Calculated properties

Compound	Space group	Case	Method	Average volume per atom [Å3/atom]
monoclinic BiNiPd4	C2/m, monoclinic	-	r2SCAN	15.7
tetragonal AlCuPt2	P4/mmm, tetragonal	-	SevenNet-0 (machine-learned potential)	14.2
tetragonal Cu8NiPt	P4/m, tetragonal	+0.8% (001) biaxial strain	HSE06	12.2
monoclinic Ag5Pd	P2/m, monoclinic	-	r2SCAN	16.8
orthorhombic As3SSc4	Cmmm, orthorhombic	-	LDA	18.7
monoclinic BrCl2F6K3	C2/m, monoclinic	-	r2SCAN	23.2
orthorhombic AgLaPd2Pt2	Imm2, orthorhombic	-	HSE06	18.4
ZrTi2Ru3	P4/mmm	-	r2SCAN	15.4